{"formula": "baddeleyite-type hafnium oxide", "case": "B_i, spin-polarized, total moment 0 μB at charge state +3 and 1 μB at charge state +2, not the lowest-energy structure but a metastable one at charge state +2", "xc": "HSE06", "remark": "one charge is never the lowest (negative U); such values missed their lab check", "relaxation energy in charge state +3, from the equilibrium geometry of charge state +2 [eV]": 1.14, "Huang–Rhys factor for lattice relaxation after the charge-state change +2 → +3, evaluated in charge state +3": 33, "effective phonon energy ħΩ in charge state +3, along the +3/+2 configuration coordinate [meV]": 29, "effective phonon energy ħΩ in charge state +2, along the +3/+2 configuration coordinate [meV]": 26}
{"formula": "Cl atom transfer from adsorbed AlHCl2 to the Al-terminated θ-CuAl2(001) surface, leaving AlHCl*", "xc": "harmonic transition-state theory on optB88-vdW//rev-vdW-DF2", "remark": "the same calculation in rev-vdW-DF2 missed its lab check on barriers", "log10 of the forward rate coefficient in s⁻¹ at 200 °C": 10.5, "log10 of the forward rate coefficient in s⁻¹ at 300 °C": 10.9, "log10 of the forward rate coefficient in s⁻¹ at 400 °C": 11.1, "log10 of the reverse rate coefficient in s⁻¹ per surface site at 300 °C, for unit coverages of the reacting species": 10.1, "reactive sticking coefficient at 300 °C (log10)": 0.0}
{"formula": "surface-hydroxylated anatase TiO2(001) (4.7 OH_t/nm²)", "case": "surface Ti atom (bonded to 5 O, and to Cl of the adsorbate; 1.6 Å below the adsorbate-free surface's top heavy atom) beside the adsorbed product of the step O-H* + TiCl4 → O-TiCl3* + HCl, adsorption density 0.78 nm⁻²", "xc": "r²SCAN ΔSCF on r²SCAN+rVV10 geometries", "remark": "its lab check passed, but had no case like this; the real surface's full reconstruction is left out; the product may have lower forms; less sure for a transition metal in a compound", "Ti 2p3/2 CLS relative to the substrate component [eV]": -0.06, "initial-state contribution to the substrate-referenced titanium 2p3/2 binding-energy shift [eV]": -0.10, "final-state component of the Ti 2p3/2 CLS (referenced to the substrate line) [eV]": 0.04}
{"formula": "low-density amorphous structure of InGaZnO4 at 5.53 grams per cubic centimetre", "case": "O atom (bonded to 2 Ga and 1 Zn; 3.09 Å from the defect) at an O vacancy holding one H (charge +1; as H on metal; the missing O was bonded to 1 In and 2 Ga; nearest metals Ga at 1.7 Å, In at 2.2 Å, Ga at 2.5 Å, Zn at 3.0 Å and Ga at 3.5 Å)", "xc": "HSE06 on r²SCAN geometries", "remark": "such values missed their lab check; a learned potential made the glass", "electric quadrupole coupling constant C_Q of the O-17 nucleus [MHz]": 5.34}
{"formula": "P substituting for Ti at the coincidence interface of C54 TiSi2(001) with Ti-terminated TiN(111)", "case": "area per solute 1.38 nm², commensurate at 7:19 surface cells, twist angle of 4.2°, in-plane strains of -3.1% and -3.6% in TiN, lattice axes labelled a < b < c", "xc": "PBEsol", "remark": "not checked against measurements; an idealized interface, with no sites tried inside the TiN; the host has moments that may be an artifact; the interface was relaxed in a higher electronic state", "min E_seg vs. substitutional solute in bulk TiSi2 (E_seg < 0: segregation favored) [eV]": -3.45}
{"formula": "reaction Rh(acac)(cod)(g) + 63/2 O3(g) → Rh(s) + 11 CO2(g) + 2 CO(g) + 63/2 O2(g) + 19/2 H2O(g)", "case": "acac: acetylacetonate, cod: 1,5-cyclooctadiene", "xc": "ωB97M(2) with measured sublimation enthalpies", "remark": "the same calculation in ωB97M-V missed its lab check", "ΔH_298K for the reaction [eV]": -125.00}
{"formula": "bare RuAl(110) surface", "case": "W atom (in F4W; bonded to 4 F, and to Ru of the surface) of reacted WF6 (split into F4W (on Al and Ru) and 2 × F (on Al and Ru)), adsorption density 1.00 nm⁻²", "xc": "PBEsol ΔSCF on r²SCAN+rVV10 geometries", "remark": "its lab check passed, but had no case like this; its calibration, in a metal, may not carry over; other products may be lower; less sure for a transition metal in a compound", "W 4f7/2 binding energy (referenced to the Fermi level, calibrated to one measured line) [eV]": 33.45}
{"formula": "gaseous AlH3(thf)", "case": "name: trihydrido(tetrahydrofuran)aluminium", "xc": "CCSD(T)//ωB97X-D3(BJ)", "remark": "not checked against measurements; the ion is at best metastable; a dipole-bound anion wouldn't show in this basis", "adiabatic EA with the anion optimized to a complex of weakly interacting fragments [eV]": -0.45}
{"formula": "amorphous HfSiO4", "case": "one Ne atom, at one cell's lowest site, centred 2.74 Å from the nearest atom of the undisturbed glass, closest contact Ne to O 2.75 Å, at rest", "xc": "r²SCAN+rVV10", "remark": "a learned potential made the glass", "harmonic vibrational frequency of the guest's highest mode with the glass atoms frozen [1/cm]": 120, "2nd highest harmonic eigenfrequency of the guest with the glass immobilised [1/cm]": 100, "3rd highest harmonic frequency of the guest (host atoms fixed) [1/cm]": 40}
{"formula": "initially unpassivated copper (111) surface with chlorine adsorbed to an areal density of 18.2 atoms/nm²", "case": "reaction HCl(g) → Cl(surface) + 1/2 H2(g), A = 0.66 nm² per surface cell", "xc": "r²SCAN+rVV10", "remark": "this method missed its lab check; a rebuilt layer, which a real surface needn't reach; r2SCAN+rVV10's magnetism here may be an artefact", "mean ΔE_rxn from zero up to this coverage [eV]": -0.57}
{"formula": "adsorbed Al(N(CH3)2)(C2H5)2 on the Al-terminated (110) facet of Al3Ti", "xc": "rev-vdW-DF2", "remark": "some starts fell apart, so it may be short-lived", "d_min(Al_ads-Al_surf) [Å]": 2.81, "nearest surface Ti distance from adsorbate Al [Å]": 3.29, "nearest surface Al distance from adsorbate N [Å]": 2.00, "maximum Al-C bond length within the adsorbate [Å]": 2.03, "longest C–C bond in the adsorbed species [Å]": 1.54, "intramolecular Al–N bond length of the adsorbed species [Å]": 1.99}
{"formula": "perovskite-type SrTiO3 co-doped on the Sr sublattice with 1 Bi and 1 Li per 4 formula units", "case": "configuration: lowest-energy found, stress: none, space group: Pm, axes: pseudocubic (a ≤ b ≤ c)", "xc": "PBEsol on r²SCAN+rVV10 geometries", "remark": "not checked against measurements", "average Born effective charge of O along the a axis [e]": -3.04, "average Born effective charge of O along the b axis [e]": -3.02, "mean Z*cc(O) [e]": -2.73}
{"formula": "the reactant complex of the gas-phase reaction Si(CH3)2(N(CH3)2)2 + Si(NH2)(OSiH3)3 → Si(CH3)2(N(CH3)2)(NHSi(OSiH3)3) + HN(CH3)2", "case": "singlet; second reactant: a molecular model of an amino group on oxide; surface modeled: silicon oxynitride", "xc": "ωB97X-D3(BJ)", "entropy with respect to the infinitely separated reactants (298 K, 1 bar) [J/(mol K)]": -203.4, "Hirshfeld fragment charge (first reactant) [e]": 0.08}
{"formula": "one additional H atom incorporated in an amorphous Cu50Zr50 matrix", "case": "in one cell, at the highest saddle of the easiest endless path, with nearby atoms Cu 1.72, Zr 2.03, Zr 2.05, Zr 2.53 Å away", "xc": "r²SCAN", "remark": "a learned potential made the glass", "imaginary vibrational frequency of H in the fixed host (lowest of three modes) [cm⁻¹]": 540, "middle of the three H normal-mode frequencies in a rigid host [1/cm]": 844, "highest of the three H vibrational frequencies with host atoms fixed [1/cm]": 1541}
{"formula": "gas-phase EI fragmentation ZrH3(SH) + e⁻ → [ZrH2(SH)]⁺ + H + 2e⁻", "xc": "PBE0-D3(BJ)//ωB97X-D3(BJ)", "remark": "not checked against measurements", "thermochemical onset at 0 K [eV]": 10.08}
{"formula": "clean Mo(110) surface", "case": "reaction [C4H7O]* + Mo(CO)6 → [C4H7O]Mo(CO)5* + CO at a full inhibitor layer of butanal (bound by butanal → C4H7O* + ½ H2; 5.9 per nm²), less one molecule per cell,, slab cell with a surface area of 1.54 nm²", "xc": "rev-vdW-DF2//r²SCAN+rVV10", "remark": "not checked against measurements; the separated products may be too high", "ΔEr for non-interacting reactants going to non-interacting products [eV]": 2.30}
{"formula": "amorphous SiO2 surface bearing 4.1 OH groups per nm²", "case": "reaction O-H* + (O)2AlCl* → (O)3Al* + HCl (later ligand exchange; following O-H* + AlCl3 → O-AlCl2* + HCl and then O-H* + O-AlCl2* → (O)2AlCl* + HCl; the grafted Al is bonded to two O and one OH of the surface), lateral cell area of 1.45 nm²", "xc": "transition-state theory on rev-vdW-DF2//r²SCAN+rVV10", "remark": "r2SCAN+rVV10 missed its lab check on barriers; one patch of a glass that a learned potential made; the products lie above the transition state", "log10[k(100 °C)/s⁻¹]": 1.5, "log10[k(200 °C)/s⁻¹]": 4.0, "log10[k(300 °C)/s⁻¹]": 5.6, "log10[k(400 °C)/s⁻¹]": 6.7}
{"formula": "Si-terminated hexagonal MoSi2(10-11) with adsorbed CHCHCH", "xc": "rev-vdW-DF2", "remark": "this method missed its lab check", "reaction energy of formation from gaseous CH4 and gaseous H2 [eV]": 2.33}
{"formula": "Si(111) with one H on each top Si atom", "case": "etch step (*Si)SiF3 → *SiF + SiF2(g) (SiF2 leaving), A = 1.15 nm² per surface cell", "xc": "r²SCAN+rVV10", "remark": "not checked against measurements", "energy of reaction to the adsorbed products, desorption energy not included [eV]": 2.12}
{"formula": "amorphous oxide of In and Ga in the atomic ratio 3:1", "case": "O atom (bonded to 3 In and 1 Ga; 2.91 Å from the defect) at an O vacancy holding two H (charge +2; as one H on metal and a hydroxyl; the missing O was bonded to 3 In; nearest metals In at 1.8 Å, In at 2.2 Å, In at 2.3 Å, In at 3.7 Å and In at 3.7 Å)", "xc": "r²SCAN", "remark": "such values missed their lab check; a learned potential made the glass", "electric quadrupole coupling constant C_Q of the O-17 nucleus [MHz]": 3.22, "EFG tensor asymmetry": 0.84}
{"formula": "LaCuAl3", "sg": "I4mm, No. 107", "case": "crystal structure from r2SCAN", "xc": "r²SCAN with spin–orbit coupling", "⟨vF⟩ [×10⁵ m/s]": 7.75}
{"formula": "wurtzite AlN", "sg": "P63mc", "case": "interstitial O, charge -1, spin 1/2, about Cs symmetry, nucleus: Al with 1 O at 1.73 Å and 3 N at 1.88 Å, 3.14 Å from the atom with the most spin", "xc": "PBEsol on HSE06 geometries", "remark": "this charge is never the stable one", "aluminum-27 nuclear quadrupole coupling eQV_zz/h [MHz]": 10.6, "local spin population from Voronoi analysis [electrons]": 0.002}
{"formula": "Ca-substituted perovskite SrTiO3 (4 Ca on Sr sites per 8 formula units)", "case": "one quasi-random cell, (001) film at +2% biaxial strain, space group Pm", "xc": "PBEsol", "remark": "not checked against measurements; the perovskite cell's tilts and polarity may come from its cation order; for one orientation of the dopants", "strain energy with respect to the stress-free structure [meV per formula unit]": 24.9}
{"formula": "WSe2 (tungsten diselenide)", "sg": "P63/mmc, No. 194", "case": "2H, uniaxial tensile stress along [0001]", "xc": "r²SCAN+rVV10", "deformation energy ΔE at 1% strain in tension [meV per atom]": 0.3, "deformation energy ΔE at 2.5% strain in tension [meV per atom]": 1.6, "deformation energy ΔE at 5% strain in tension [meV per atom]": 5.4, "deformation energy ΔE at 7.5% strain in tension [meV per atom]": 10.3, "deformation energy ΔE at 8.8% strain in tension [meV per atom]": 13.0, "deformation energy ΔE at 9.4% strain in tension [meV per atom]": 14.4}